DFT results

formula & symmetry & case & method & remark & result \\
\hline
TiHf₃Se₈ & No. 164 & Br(Se) defect (site 3 of 4), site fraction 1/24 & PBEsol+DMFT & - & largest screened d-shell local moment in the paramagnetic phase 0.284 μB; maximum short-time (τ = 0) d-shell moment 1.497 μB \\
RuFeBe₂Si₂ & No. 38 & - & PBEsol+DMFT & - & largest screened d-shell local moment in the paramagnetic phase 0.056 μB; maximum short-time (τ = 0) d-shell moment 1.560 μB; quasiparticle mass renormalisation 1.189 \\
PtMn & P4/mmm & Ir substituting for Pt, 1 in 16 & PBEsol+DMFT & - & largest screened d-shell local moment in the paramagnetic phase 3.745 μB; maximum short-time (τ = 0) d-shell moment 3.878 μB \\
Ni2Ge & P63/mmc & Pt substituting for Ni (14-fold site), 1 in 24 & PBEsol+DMFT & - & largest screened d-shell local moment in the paramagnetic phase 0.110 μB; maximum short-time (τ = 0) d-shell moment 1.002 μB \\
LiNbO3-type nickel titanate & - & Cu(Ni) defect, site fraction 1/8 & PBEsol+DMFT & not the ground state & largest screened d-shell local moment in the paramagnetic phase 1.846 μB; maximum short-time (τ = 0) d-shell moment 1.892 μB \\
Ta3CrC4 & P4/mmm & Mo substituting for Cr, 1 in 4 & PBEsol+DMFT & - & largest screened d-shell local moment in the paramagnetic phase 1.614 μB; maximum short-time (τ = 0) d-shell moment 2.381 μB \\
Fe3Ir & R-3m & Pt substituting for Ir, 1 in 8 & PBEsol+DMFT & - & largest screened d-shell local moment in the paramagnetic phase 2.246 μB; maximum short-time (τ = 0) d-shell moment 2.596 μB \\
triiron tetraselenide & No. 148 & Al(Fe) defect, site fraction 1/12 & PBEsol+DMFT & - & largest screened d-shell local moment in the paramagnetic phase 1.185 μB; maximum short-time (τ = 0) d-shell moment 2.039 μB \\
Nb3Ag2 & Fmmm & - & PBEsol+DMFT & - & largest screened d-shell local moment in the paramagnetic phase 0.112 μB; maximum short-time (τ = 0) d-shell moment 1.774 μB; quasiparticle mass renormalisation 1.111 \\
hexagonal Mn3Ge & P63/mmc & - & PBEsol+DMFT & - & largest screened d-shell local moment in the paramagnetic phase 3.069 μB; maximum short-time (τ = 0) d-shell moment 3.357 μB \\
CrWB₂ & No. 109 & (110) surface, 4.3 Å thick & PBEsol+DMFT & - & largest screened d-shell local moment in the paramagnetic phase 0.360 μB; maximum short-time (τ = 0) d-shell moment 1.980 μB; quasiparticle mass renormalisation 1.286 \\
AgPdO₂ & No. 10 & (001) surface, 8.4 Å thick & PBEsol+DMFT & - & largest screened d-shell local moment in the paramagnetic phase 0.503 μB; maximum short-time (τ = 0) d-shell moment 1.177 μB; quasiparticle mass renormalisation 1.655 \\
CrMoTa₂N₄ & No. 187 & - & PBEsol+DMFT & - & largest screened d-shell local moment in the paramagnetic phase 0.729 μB; maximum short-time (τ = 0) d-shell moment 2.047 μB \\
Ti₄GeC₂Bi & No. 187 & (11-20) surface, 4.7 Å thick & PBEsol+DMFT & - & largest screened d-shell local moment in the paramagnetic phase 0.196 μB; maximum short-time (τ = 0) d-shell moment 1.599 μB; quasiparticle mass renormalisation 1.192 \\
PtCo₂ & No. 139 & - & PBEsol+DMFT & - & largest screened d-shell local moment in the paramagnetic phase 1.033 μB; maximum short-time (τ = 0) d-shell moment 1.711 μB \\
RuRh & P-3m1 & (0001) surface, 17.1 Å film & PBEsol+DMFT & - & largest screened d-shell local moment in the paramagnetic phase 0.175 μB; maximum short-time (τ = 0) d-shell moment 1.603 μB; quasiparticle mass renormalisation 1.232 \\
D024 TiPt3 & P63/mmc & La substituting for Ti (site 2 of 2), 1 in 8 & PBEsol+DMFT & - & largest screened d-shell local moment in the paramagnetic phase 0.069 μB; maximum short-time (τ = 0) d-shell moment 1.557 μB \\
Ga₂PdPtTi₂ & No. 187 & Al(Ga) defect (next to 3 Pd, 2 Pt and 6 Ti), site fraction 1/12 & PBEsol+DMFT & - & largest screened d-shell local moment in the paramagnetic phase 0.220 μB; maximum short-time (τ = 0) d-shell moment 1.617 μB \\
VMoTe₄ & No. 164 & neutral v(Te) defect (site 2 of 4), 36-atom supercell & PBEsol+DMFT & - & largest screened d-shell local moment in the paramagnetic phase 1.606 μB; maximum short-time (τ = 0) d-shell moment 2.416 μB \\
MnCs₂F₂Cl₄ & No. 139 & (100) surface, 3.4 Å thick & PBEsol+DMFT & - & largest screened d-shell local moment in the paramagnetic phase 3.146 μB; maximum short-time (τ = 0) d-shell moment 3.337 μB \\
MnCrMg₆O₈ & No. 123 & - & PBEsol+DMFT & - & largest screened d-shell local moment in the paramagnetic phase 4.816 μB; maximum short-time (τ = 0) d-shell moment 4.834 μB \\
Sr2Fe3O3S2 & Pbam & - & PBEsol+DMFT & - & largest screened d-shell local moment in the paramagnetic phase 3.800 μB; maximum short-time (τ = 0) d-shell moment 3.829 μB \\
Ni3GeSe4 & I-42m & (100) surface, 8.1 Å film & PBEsol+DMFT & - & largest screened d-shell local moment in the paramagnetic phase 0.396 μB; maximum short-time (τ = 0) d-shell moment 1.062 μB; quasiparticle mass renormalisation 1.676 \\
GaPtTi & No. 194 & (11-20) surface, 6.5 Å thick & PBEsol+DMFT & - & largest screened d-shell local moment in the paramagnetic phase 0.323 μB; maximum short-time (τ = 0) d-shell moment 1.655 μB; quasiparticle mass renormalisation 1.214 \\
CoAl5 & P-3m1 & (10-10) surface, 4.9 Å film & PBEsol+DMFT & - & largest screened d-shell local moment in the paramagnetic phase 0.385 μB; maximum short-time (τ = 0) d-shell moment 1.405 μB; quasiparticle mass renormalisation 1.475 \\
Ni₅O₈ & No. 166 & - & PBEsol+DMFT & - & largest screened d-shell local moment in the paramagnetic phase 1.839 μB; maximum short-time (τ = 0) d-shell moment 1.892 μB \\
IrTiSi & No. 62 & Cr(Ti) defect, site fraction 1/8 & PBEsol+DMFT & - & largest screened d-shell local moment in the paramagnetic phase 2.876 μB; maximum short-time (τ = 0) d-shell moment 3.275 μB \\
VHf₂S₄Te₂ & No. 12 & - & PBEsol+DMFT & - & largest screened d-shell local moment in the paramagnetic phase 1.837 μB; maximum short-time (τ = 0) d-shell moment 2.326 μB; quasiparticle mass renormalisation 2.947 \\
AlNiCoNb & No. 216 & neutral V(Nb) defect, 32-atom supercell & PBEsol+DMFT & - & largest screened d-shell local moment in the paramagnetic phase 0.421 μB; maximum short-time (τ = 0) d-shell moment 1.736 μB \\
VTa₂N₃ & No. 187 & O(N) defect (next to 6 Ta), site fraction 1/12 & PBEsol+DMFT & - & largest screened d-shell local moment in the paramagnetic phase 0.075 μB; maximum short-time (τ = 0) d-shell moment 1.692 μB \\
L12 Co₃Ta & - & Re(Ta) defect, site fraction 1/8 & PBEsol+DMFT & - & largest screened d-shell local moment in the paramagnetic phase 0.215 μB; maximum short-time (τ = 0) d-shell moment 1.449 μB \\
Fe2AlGe & P4/mmm & Ru substituting for Fe, 1 in 16 & PBEsol+DMFT & doubtful: the result may owe much to the strain of another method's geometry & largest screened d-shell local moment in the paramagnetic phase 0.379 μB; maximum short-time (τ = 0) d-shell moment 1.689 μB \\